DFT results

Compound  Symmetry  System  Theory  Plasma energy of the free electrons [eV]
CaO₂Y₂  I4/mmm  wavelength: 1550, thickness: 10  PBEsol, from the optical spectrum  2.87